First-principles data

When Ge4Se5O3 [P1] is calculated with HSE, the average bond length from Se to its 2 closest atoms is 2.359 Å.
When Cs4Tl4Te4SeS [P-1] is calculated with r²SCAN, the average bond length from Se to its 2 closest atoms is 2.735 Å.
We ran HSE on Ge3Se5O [P1] and found that its average bond length from Se to its 2 closest atoms is 2.378 Å.
We ran HSE06+D3 on BiTeSeCl4 [P-1] and found that its average bond length from Se to its 2 closest atoms is 2.483 Å.